Calculated properties

Ni2Si (Pnma, #62), interstitial Re diffusion, lattice parameters b < a < c
functional: r2SCAN meta-GGA
Bader charge of Re (in the lowest state): -0.26 e
magnetic moment of Re (in the lowest state): 0 μB
relaxation volume (in the lowest state): 22.9 Å³
shortest Re-Si distance (in the lowest state): 2.41 Å
shortest Re-Ni distance (in the lowest state): 2.64 Å

one rhenium atom on an unsupported 1H-phase WSe2 monolayer with one selenium vacancy on the upper side, adsorption minimum, atom coming from beneath the sheet
functional: r2SCAN+rVV10
Bader charge of Re: 0.52 e
Hirshfeld moment of Re: 0.13 μB
net spin moment: 1 μB
shortest Re-W distance: 2.20 Å
shortest Re-Se distance: 2.36 Å

ZrN (Fm-3m, #225), interstitial Re diffusion
functional: r2SCAN meta-GGA
Bader charge of Re (in the lowest state): 0.09 e
magnetic moment of Re (in the lowest state): 0 μB
relaxation volume (in the lowest state): 25.2 Å³
shortest Re-N distance (in the lowest state): 2.02 Å
shortest Re-Zr distance (in the lowest state): 2.27 Å

Re_Ti in a-Ti47N33O20, mean across local environments, one per site
functional: r2SCAN meta-GGA
remark: a learned potential made the glass
Bader charge of Re: 1.02 e
Bader volume of Re: 14.2 Å³
magnetic moment of Re: 0 μB
distance from Re to its nearest atom: 2.03 Å